Mg3PI3 (space group Pm, monoclinic) by HSE06 → computed minimum direct band gap 3.256 eV
InGaTe3 (space group Cmc21, orthorhombic) by PET-MAD-S 1.6+D3(BJ) (machine-learned potential) → softest optical mode frequency at q = 0 (negative if unstable) 26.89 cm⁻¹
ordered Cs0.5Rb0.5AuSe (space group Amm2, orthorhombic) by HSE06 → computed bandgap 2.56 eV
ordered Ca2PCl0.5I0.5 (space group R-3m, rhombohedral) by PET-OMat-S (machine-learned potential) → softest optical mode frequency at q = 0 (negative if unstable) 45.46 cm⁻¹
Rb2KTlI4 (space group P2/m, monoclinic), uniaxially strained by +2.4% along [100], zero transverse strain by DD-r2SCANH → computed bandgap 5.62 eV
SrGeSSe (space group P4/mmm, tetragonal) by TASK → effective mass of electrons 0.19 m_0
LiCdInSe3 (space group P1, triclinic) by PBEsol+D3(BJ) → volume 25.5 Å³/atom
Mg6Ga2N (space group Fm-3m, cubic) by PBEsol (remark: without LO-TO splitting) → highest-frequency Γ mode without LO–TO splitting 486 cm⁻¹